{"formula": "bixbyite yttrium oxide", "case": "Bi substituting for Y, charge +2, on the Y site with 6 O at 2.28 Å, atom: Y with 6 O at 2.21 to 2.42 Å, 3.6 Å from the defect", "xc": "PBEsol ΔSCF on r2SCAN geometries", "remark": "such values missed their lab check, which had only other elements", "ΔE_B(Y 3d) relative to the same site in the perfect lattice [eV]": 0.64, "Y 3d XPS chemical shift vs. the mean of all yttrium sites in the defect-free crystal [eV]": 0.62}